First-principles data

Co3SnO8 (space group P63mc) | r2SCAN+U | elastic constant C11 282 GPa | elastic constant C12 101 GPa | elastic constant C13 101 GPa | elastic constant C33 207 GPa | elastic constant C44 58.7 GPa